Calculations on the hexagonal UPd2Al3 (11-20) surface in P6/mmm with r2SCAN yield a workfunction of 4.1 eV.